Crystal & System & Theory & Remark & Fermi level above the amorphous InGaZnO4 VBM at which charge states +2 and +1 have equal formation energy [eV] & E_C − E_t (+2/+1, a-InGaZnO4) [eV] & Fermi level above the amorphous SiO2 VBM at which charge states +2 and +1 have equal formation energy [eV] & E_C − E_t (+2/+1, a-SiO2) [eV] & Fermi level above the amorphous InGaZnO4 VBM at which charge states +2 and 0 have equal formation energy [eV] & E_C − E_t (+2/0, a-InGaZnO4) [eV] \\
\hline
V_O defect in the interface region of a-SiO2 on a-InGaZnO4 & mixed Ga/In coordination (1 Ga, 2 In), 1.3 Å inside a-InGaZnO4 from interface 1 & HSE06 & one site in one model; one charge is only metastable; the glass itself may hold the carrier; not converged with the cell's size; a lower structure may be missing; this method missed its lab check & 3.45 & -0.83 & 3.82 & 3.65 & 2.80 & -0.17 \\